{"formula": "CH2–Si(4+)–CH2 diffusion step of carbon at the (110)-oriented Si/SiO2 boundary (structure D, oxygen replaced by CH2 at both ends, 141° and 124° Si–O–Si angles around site 24)", "xc": "PET-MAD (a learned potential)", "energy change ΔE of the diffusion jump [eV]": 3.00, "energy barrier for the hop [eV]": 4.52}
{"formula": "Na in charge state +1 migrating along O-Si⁴⁺-O in amorphous SiO2 (model B, around site 70, Si-O-Si angles 132° and 141°)", "xc": "PET-MAD (a learned potential)", "energy change ΔE of the diffusion jump [eV]": -0.0926, "energy barrier for the hop [eV]": 0.0125}
{"formula": "Si⁰–Si²⁺–O diffusion pathway for beryllium at the interface between (001) silicon and SiO2 (model A, entry 12: Si–Si = 2.33 Å, Si–O–Si = 138°) subjected to -3.5% strain", "xc": "HSE06 (VASP, on relaxed structures)", "energy change ΔE of the diffusion jump [eV]": -1.18, "energy barrier for the hop [eV]": 0.378}
{"formula": "Pd migration along the O–Si⁴⁺–O path in a-SiO2 containing an oxygen vacancy (around site 9, Si–O–Si angles 118° and 126°)", "xc": "PET-MAD (a learned potential)", "energy change ΔE of the diffusion jump [eV]": -3.26, "energy barrier for the hop [eV]": 2.00}
{"formula": "B hopping along Si⁰-Si²⁺-O at a rough Si(001)/SiO2 interface (entry 60: Si-Si 2.47 Å, Si-O-Si 171°)", "xc": "PET-MAD (a learned potential)", "energy change ΔE of the diffusion jump [eV]": -0.912, "energy barrier for the hop [eV]": 1.20}
{"formula": "O hopping along Si³⁺-Si³⁺-O at a Si(001)/SiO2 interface, model B (entry 2: Si-Si 2.26 Å, Si-O-Si 125°) with charge +2", "xc": "r2SCAN (VASP, on a learned potential's structure)", "energy change ΔE of the diffusion jump [eV]": 6.26, "energy barrier for the hop [eV]": 6.74}
{"formula": "P hopping along O-Si⁴⁺-O at a Si(111)/SiO2 interface, model A (around 37: Si-O-Si 159° and 132°)", "xc": "PET-MAD (a learned potential)", "energy change ΔE of the diffusion jump [eV]": 1.12, "energy barrier for the hop [eV]": 2.22}
{"formula": "O–Si(IV)–O diffusion step for germanium at the model D interface between Si(110) and SiO2 (around site 20, Si–O–Si angles of 140° and 144°) with -5.0% applied strain", "xc": "HSE06 (CP2K, on relaxed structures)", "energy change ΔE of the diffusion jump [eV]": -0.654, "energy barrier for the hop [eV]": 0.716}
{"formula": "Si hopping along O-Si⁴⁺-O in amorphous SiO2, model G (around 77: Si-O-Si 133° and 142°)", "xc": "PET-MAD (a learned potential)", "energy change ΔE of the diffusion jump [eV]": 0.437, "energy barrier for the hop [eV]": 1.54}
{"formula": "O migration along the Si⁰–Si²⁺–SiH2 path (SiH2 substituting for O) at the Si(111)/SiO2 interface (model A, entry 52, Si–Si bond length 2.43 Å, Si–O–Si bond angle 142°)", "xc": "PET-MAD (a learned potential)", "energy change ΔE of the diffusion jump [eV]": 0.257, "energy barrier for the hop [eV]": 0.476}
{"formula": "Ge jump along Si(0)–C–CH2 with C substituted for Si(I) and CH2 for O at the SiO2/Si(110) interface (model A, entry 46, r(Si–Si) = 2.36 Å, θ(Si–O–Si) = 146°, strain ε = -1.5%)", "xc": "r2SCAN (VASP, on a learned potential's structure, spin orbit: False)", "energy change ΔE of the diffusion jump [eV]": -0.690, "energy barrier for the hop [eV]": 2.01}
{"formula": "Pd hopping along Si⁰-Si³⁺-S(for O) at a Si(111)/SiO2 interface, model A (entry 45: Si-Si 2.36 Å, Si-O-Si 141°) with charge -1", "xc": "PET-MAD (a learned potential)", "energy change ΔE of the diffusion jump [eV]": -0.299, "energy barrier for the hop [eV]": 0.0117}